Calculated properties

HfTa<sub>2</sub>O<sub>7</sub> [Cm] | r²SCAN+rVV10 | ΔE<sub>f</sub> -3.3 eV per atom